DFT results

4H-SiC, Na dopant on a Si site (Na<sub>Si</sub>), 4H structure, k site of the Si sublattice, defect charge -3, 1e20 defects per cm³, phonon-carrier scattering excluded / PBEsol (partly with r2SCAN force constants) + T-matrix and Boltzmann transport (remark: the same calculation in r2SCAN missed its lab check on dopants that give free carriers; the defect's scattering is probably a little low; from a small supercell, whose images affect the defect strongly) / mode-averaged phonon-defect scattering rate at 2 THz with only the interatomic force constants (IFCs) perturbed 0.31 ns⁻¹ / mode-averaged phonon-defect scattering rate at 3 THz with only the interatomic force constants (IFCs) perturbed 1.8 ns⁻¹ / mode-averaged phonon-defect scattering rate at 4 THz with only the interatomic force constants (IFCs) perturbed 11 ns⁻¹ / mode-averaged phonon-defect scattering rate at 6 THz with only the interatomic force constants (IFCs) perturbed 210 ns⁻¹ / mode-averaged phonon-defect scattering rate at 8 THz with only the interatomic force constants (IFCs) perturbed 110 ns⁻¹ / mode-averaged phonon-defect scattering rate at 12 THz with only the interatomic force constants (IFCs) perturbed 110 ns⁻¹
β-Ga<sub>2</sub>O<sub>3</sub>, P dopant on an O site (P<sub>O</sub>), threefold-coordinated O site with two tetrahedral Ga neighbors, -1 charge state, P displaced off-site, free-carrier scattering neglected, defect concentration 1×10²⁰ cm⁻³ / HSE06 (partly with r2SCAN force constants) + T-matrix and Boltzmann transport (remark: the same calculation in r2SCAN missed its lab check on dopants that give free carriers; the defect's scattering is probably a little low; the longest shear waves are probably too slow) / mode-averaged phonon-defect scattering rate at 1 THz with only the interatomic force constants (IFCs) perturbed 1.8 ns⁻¹
Al1 N1, Pt dopant on an Al site (Pt<sub>Al</sub>), neutral defect with 3 unpaired electrons, concentration 1 × 10²⁰ cm⁻³ / PBEsol (partly with r2SCAN force constants) + T-matrix and Boltzmann transport (remark: the same calculation in r2SCAN missed its lab check; leaves out scattering by the defect's spin or reorientation) / mode-averaged phonon-defect scattering rate at 2 THz with only the interatomic force constants (IFCs) perturbed 0.54 ns⁻¹ / mode-averaged phonon-defect scattering rate at 3 THz with only the interatomic force constants (IFCs) perturbed 4.4 ns⁻¹ / mode-averaged phonon-defect scattering rate at 4 THz with only the interatomic force constants (IFCs) perturbed 57 ns⁻¹ / mode-averaged phonon-defect scattering rate at 6 THz with only the interatomic force constants (IFCs) perturbed 93 ns⁻¹ / mode-averaged phonon-defect scattering rate at 8 THz with only the interatomic force constants (IFCs) perturbed 96 ns⁻¹ / mode-averaged phonon-defect scattering rate at 12 THz with only the interatomic force constants (IFCs) perturbed 78 ns⁻¹
diamond cubic Si (space group Fd-3m), interstitial F, charge -1, no free-carrier scattering, 1e20 defects/cm³ / PBEsol (partly with r2SCAN force constants) + T-matrix and Boltzmann transport (remark: the same calculation in r2SCAN missed its lab check on dopants that give free carriers) / mode-averaged phonon-defect scattering rate at 1 THz with only the interatomic force constants (IFCs) perturbed 0.039 ns⁻¹ / mode-averaged phonon-defect scattering rate at 1.5 THz with only the interatomic force constants (IFCs) perturbed 0.25 ns⁻¹ / mode-averaged phonon-defect scattering rate at 2 THz with only the interatomic force constants (IFCs) perturbed 1.3 ns⁻¹ / mode-averaged phonon-defect scattering rate at 3 THz with only the interatomic force constants (IFCs) perturbed 130 ns⁻¹ / mode-averaged phonon-defect scattering rate at 4 THz with only the interatomic force constants (IFCs) perturbed 72 ns⁻¹ / mode-averaged phonon-defect scattering rate at 6 THz with only the interatomic force constants (IFCs) perturbed 51 ns⁻¹
wurtzite ZnO (space group P63mc), Ni on Zn's site, charge +1, 3 unpaired electrons, no free-carrier scattering, 1e20 defects/cm³ / HSE06 (partly with r2SCAN force constants) + T-matrix and Boltzmann transport (remark: the same calculation in r2SCAN missed its lab check on dopants that give free carriers; the defect's scattering is probably a little low; leaves out scattering by the defect's spin or reorientation) / mode-averaged phonon-defect scattering rate at 1.5 THz with only the interatomic force constants (IFCs) perturbed 0.35 ns⁻¹ / mode-averaged phonon-defect scattering rate at 2 THz with only the interatomic force constants (IFCs) perturbed 1.1 ns⁻¹ / mode-averaged phonon-defect scattering rate at 3 THz with only the interatomic force constants (IFCs) perturbed 8.0 ns⁻¹ / mode-averaged phonon-defect scattering rate at 4 THz with only the interatomic force constants (IFCs) perturbed 14 ns⁻¹
β-Si3N4 (space group P63/m), Au on Si's site, charge -3, Au relaxed off the site, no free-carrier scattering, 1e20 defects/cm³ / PBEsol (partly with r2SCAN force constants) + T-matrix and Boltzmann transport (remark: the same calculation in r2SCAN missed its lab check on dopants that give free carriers; the defect's scattering is probably a little low; this method makes the pure crystal's conductivity far too high) / mode-averaged phonon-defect scattering rate at 2 THz with only the interatomic force constants (IFCs) perturbed 3.7 ns⁻¹ / mode-averaged phonon-defect scattering rate at 3 THz with only the interatomic force constants (IFCs) perturbed 44 ns⁻¹ / mode-averaged phonon-defect scattering rate at 4 THz with only the interatomic force constants (IFCs) perturbed 180 ns⁻¹ / mode-averaged phonon-defect scattering rate at 6 THz with only the interatomic force constants (IFCs) perturbed 270 ns⁻¹ / mode-averaged phonon-defect scattering rate at 8 THz with only the interatomic force constants (IFCs) perturbed 250 ns⁻¹ / mode-averaged phonon-defect scattering rate at 12 THz with only the interatomic force constants (IFCs) perturbed 210 ns⁻¹
As1 In1, H interstitial (H<sub>i</sub>), q = +1, defect density 1×10²⁰ cm⁻³, without phonon-carrier scattering / HSE06 (partly with r2SCAN force constants) + T-matrix and Boltzmann transport (remark: the same calculation in r2SCAN missed its lab check on dopants that give free carriers; the defect's scattering is probably a little low; rough, as an atom is too loosely held to be harmonic) / mode-averaged phonon-defect scattering rate at 0.5 THz with only the interatomic force constants (IFCs) perturbed 0.25 ns⁻¹ / mode-averaged phonon-defect scattering rate at 1 THz with only the interatomic force constants (IFCs) perturbed 16 ns⁻¹ / mode-averaged phonon-defect scattering rate at 1.5 THz with only the interatomic force constants (IFCs) perturbed 48 ns⁻¹ / mode-averaged phonon-defect scattering rate at 2 THz with only the interatomic force constants (IFCs) perturbed 29 ns⁻¹
zinc-blende GaP (space group F-43m), In on Ga's site, neutral, 1e20 defects/cm³ / PBEsol (partly with r2SCAN force constants) + T-matrix and Boltzmann transport (remark: the same calculation in r2SCAN missed its lab check) / mode-averaged phonon-defect scattering rate at 0.5 THz with only the interatomic force constants (IFCs) perturbed 0.0011 ns⁻¹ / mode-averaged phonon-defect scattering rate at 1 THz with only the interatomic force constants (IFCs) perturbed 0.021 ns⁻¹ / mode-averaged phonon-defect scattering rate at 1.5 THz with only the interatomic force constants (IFCs) perturbed 0.17 ns⁻¹ / mode-averaged phonon-defect scattering rate at 2 THz with only the interatomic force constants (IFCs) perturbed 1.7 ns⁻¹ / mode-averaged phonon-defect scattering rate at 3 THz with only the interatomic force constants (IFCs) perturbed 17 ns⁻¹
rutile SnO2 (space group P42/mnm), Pt on Sn's site, neutral, 1e20 defects/cm³ / r2SCAN + T-matrix and Boltzmann transport (remark: this method missed its lab check) / mode-averaged phonon-defect scattering rate at 1.5 THz with only the interatomic force constants (IFCs) perturbed 0.26 ns⁻¹ / mode-averaged phonon-defect scattering rate at 2 THz with only the interatomic force constants (IFCs) perturbed 0.86 ns⁻¹ / mode-averaged phonon-defect scattering rate at 3 THz with only the interatomic force constants (IFCs) perturbed 9.5 ns⁻¹ / mode-averaged phonon-defect scattering rate at 4 THz with only the interatomic force constants (IFCs) perturbed 31 ns⁻¹ / mode-averaged phonon-defect scattering rate at 6 THz with only the interatomic force constants (IFCs) perturbed 33 ns⁻¹ / mode-averaged phonon-defect scattering rate at 8 THz with only the interatomic force constants (IFCs) perturbed 59 ns⁻¹
bixbyite In<sub>2</sub>O<sub>3</sub> (space group Ia-3, No. 206), Ni dopant on an In site (Ni<sub>In</sub>), indium site of S<sub>6</sub> point symmetry, charge q = +1, scattering from mobile carriers omitted, [defect] = 1 × 10²⁶ m⁻³ / HSE06 (partly with r2SCAN force constants) + T-matrix and Boltzmann transport (remark: the same calculation in r2SCAN missed its lab check on dopants that give free carriers; the defect's scattering is probably a little low; the change in the bonds probably reaches beyond the atoms calculated) / mode-averaged phonon-defect scattering rate at 0.5 THz with only the interatomic force constants (IFCs) perturbed 0.017 ns⁻¹ / mode-averaged phonon-defect scattering rate at 1 THz with only the interatomic force constants (IFCs) perturbed 0.23 ns⁻¹ / mode-averaged phonon-defect scattering rate at 1.5 THz with only the interatomic force constants (IFCs) perturbed 1.0 ns⁻¹ / mode-averaged phonon-defect scattering rate at 2 THz with only the interatomic force constants (IFCs) perturbed 3.2 ns⁻¹ / mode-averaged phonon-defect scattering rate at 3 THz with only the interatomic force constants (IFCs) perturbed 25 ns⁻¹ / mode-averaged phonon-defect scattering rate at 4 THz with only the interatomic force constants (IFCs) perturbed 47 ns⁻¹
In1 P1, Bi dopant on a P site (Bi<sub>P</sub>), with 1 × 10²⁰ cm⁻³ of charge-neutral defects / PBEsol (partly with r2SCAN force constants) + T-matrix and Boltzmann transport (remark: the same calculation in r2SCAN missed its lab check) / mode-averaged phonon-defect scattering rate at 0.5 THz with only the interatomic force constants (IFCs) perturbed 0.020 ns⁻¹ / mode-averaged phonon-defect scattering rate at 1 THz with only the interatomic force constants (IFCs) perturbed 0.73 ns⁻¹ / mode-averaged phonon-defect scattering rate at 1.5 THz with only the interatomic force constants (IFCs) perturbed 61 ns⁻¹ / mode-averaged phonon-defect scattering rate at 2 THz with only the interatomic force constants (IFCs) perturbed 40 ns⁻¹ / mode-averaged phonon-defect scattering rate at 3 THz with only the interatomic force constants (IFCs) perturbed 1.3 ns⁻¹
Ge, substitutional Al (Al<sub>Ge</sub>), q = -1, defect density 1×10²⁰ cm⁻³, without phonon-carrier scattering / r2SCAN + T-matrix and Boltzmann transport (remark: this method missed its lab check on dopants that give free carriers) / mode-averaged phonon-defect scattering rate at 0.5 THz with only the interatomic force constants (IFCs) perturbed 0.0058 ns⁻¹ / mode-averaged phonon-defect scattering rate at 1 THz with only the interatomic force constants (IFCs) perturbed 0.10 ns⁻¹ / mode-averaged phonon-defect scattering rate at 1.5 THz with only the interatomic force constants (IFCs) perturbed 0.78 ns⁻¹ / mode-averaged phonon-defect scattering rate at 2 THz with only the interatomic force constants (IFCs) perturbed 9.4 ns⁻¹ / mode-averaged phonon-defect scattering rate at 3 THz with only the interatomic force constants (IFCs) perturbed 12 ns⁻¹ / mode-averaged phonon-defect scattering rate at 4 THz with only the interatomic force constants (IFCs) perturbed 2.8 ns⁻¹